Within LDA, TaMoCuPt (Pmmm) is found to have a density of states within about 0.2 eV of the Fermi energy of 0.928 states/eV per atom and an avg. Fermi velocity vF of 3.799 10⁵ m/s.
LaZr₂Ga₂ (I4/mmm) was studied in r2SCAN, where its density of states within about 0.2 eV of the Fermi energy equals 1.200 states/eV per atom, its ħω_p (directional average) equals 4.268 eV, its ab-plane unscreened plasma frequency equals 3.981 eV, its c-axis Drude plasma frequency equals 4.791 eV, its orientationally averaged ρλ figure of merit equals 11.18 10⁻¹⁶ Ω m² and its ρλ perpendicular to the c-axis equals 11.94 10⁻¹⁶ Ω m².
Within HSE06, FeMnO₃ (R-3) is found to have a density of states within about 0.2 eV of the Fermi energy of 0.170 states/eV per atom, an electron spin polarization in an energy window around EF of -100 % and a max. atomic spin moment ms of 3.992 μ_B.
Within vdW-DF3-opt2, YPdAl₅ (P4/mmm) (on the lattice of YNiAl5) is found to have a density of states within about 0.2 eV of the Fermi energy of 0.299 states/eV per atom.
Cd₂SnPbAs₄ (I-42m) was studied in r2SCAN, where its density of states within about 0.2 eV of the Fermi energy equals 0.098 states/eV per atom.
HfTaN (P3m1) (on the lattice of HfZrN) was studied in PBEsol, where its density of states within about 0.2 eV of the Fermi energy equals 0.259 states/eV per atom, its avg. Fermi velocity vF equals 4.096 10⁵ m/s, its ħω_p (directional average) equals 3.030 eV, its ab-plane unscreened plasma frequency equals 2.772 eV, its c-axis Drude plasma frequency equals 3.490 eV and its orientationally averaged ρλ figure of merit equals 27.44 10⁻¹⁶ Ω m².
Within r2SCAN, Nb₃B₄ (Immm) (+4.5% shear strain between [010] and [001]) is found to have a density of states within about 0.2 eV of the Fermi energy of 0.286 states/eV per atom, a total energy per atom referenced to zero strain of 15.89 meV per atom and a shear stress component of 10.78 GPa.
Within vdW-DF-cx, Hf₄Mn (I4/m) (on the lattice of Ta4Mn) is found to have a density of states within about 0.2 eV of the Fermi energy of 0.919 states/eV per atom.
Within PBEsol, CuBiOTe (P4/nmm) (+1.5% uniaxial strain along [100]) is found to have a density of states within about 0.2 eV of the Fermi energy of 0.098 states/eV per atom, a total energy per atom referenced to zero strain of 1.214 meV per atom and an axial stress under uniaxial loading (tensile positive) of 1.400 GPa.
Hf2Zr2O (P4/mmm) was studied in r2SCAN, where its density of states within about 0.2 eV of the Fermi energy equals 0.677 states/eV per atom.
Within mTASK, As₄Te₃ (R-3m) is found to have a density of states within about 0.2 eV of the Fermi energy of 0.070 states/eV per atom.
CdTaN₂ (I4₁/amd) was studied in PBEsol, where its density of states within about 0.2 eV of the Fermi energy equals 0.452 states/eV per atom.
La2MnFeO6 (R-3) was studied in r2SCAN+rVV10, where its density of states within about 0.2 eV of the Fermi energy equals 0.170 states/eV per atom, its electron spin polarization in an energy window around EF equals -80.60 % and its max. atomic spin moment ms equals 3.444 μ_B.
MgCdPt₂In₂ (P-4m2) (+1% biaxial strain in the (001) plane) was studied in HSEsol, where its density of states within about 0.2 eV of the Fermi energy equals 0.382 states/eV per atom and its average in-plane stress (σxx + σyy)/2 (tensile > 0) equals 1.000 GPa.
Within HISS, MnAu₂ (I4/mmm) (on the lattice of TiAu2) is found to have a density of states within about 0.2 eV of the Fermi energy of 0.295 states/eV per atom, an electron spin polarization in an energy window around EF of -22.23 % and a max. atomic spin moment ms of 4.527 μ_B. In the lab, unstrained MnAu2 (CaC2 type, I4/mmm) shows an ordered moment of 3 μB (for Mn).
Within HSE06, AgMg₃Zn₂ (Amm2) is found to have a density of states within about 0.2 eV of the Fermi energy of 0.212 states/eV per atom.
Within r2SCAN, Hf₂Cu₃Ga (R-3m) is found to have a density of states within about 0.2 eV of the Fermi energy of 0.704 states/eV per atom, an electron spin polarization in an energy window around EF of 30.74 % and a max. atomic spin moment ms of 0.668 μ_B.
Within r2SCAN+SOC, AlB2-type HfB₂ is found to have a density of states within about 0.2 eV of the Fermi energy of 0.096 states/eV per atom.
Mo₆GaSi (Pm-3) was studied in HSE06, where its density of states within about 0.2 eV of the Fermi energy equals 0.364 states/eV per atom.
CuAg (P-6m2) (on the lattice of PtAg) was studied in PBEsol, where its density of states within about 0.2 eV of the Fermi energy equals 0.318 states/eV per atom and its avg. Fermi velocity vF equals 11.39 10⁵ m/s.
Within HSE06, Hf₂VS₃Se₃ (R3) is found to have a density of states within about 0.2 eV of the Fermi energy of 0.262 states/eV per atom, an electron spin polarization in an energy window around EF of 56.42 % and a max. atomic spin moment ms of 1.597 μ_B.
Within rev-vdW-DF2, Zr2SSeTe2 (P3m1) (+0.5% uniaxial strain along [11-20]) is found to have a density of states within about 0.2 eV of the Fermi energy of 0.241 states/eV per atom, a total energy per atom referenced to zero strain of 0.132 meV per atom and an axial stress under uniaxial loading (tensile positive) of 0.403 GPa.
AgCu₄Al₃ (P3m1) was studied in AM05, where its density of states within about 0.2 eV of the Fermi energy equals 0.309 states/eV per atom.
Within HSE06, TaRu₃Ge₂ (P4/mmm) is found to have a density of states within about 0.2 eV of the Fermi energy of 0.381 states/eV per atom.